Calculated properties

Within HSE06 with spin-orbit coupling where it matters, at 300 K, α-GaO(OH) is found to have a density of states effective mass for electrons mde with the HSE06 hybrid functional of 0.32 m0.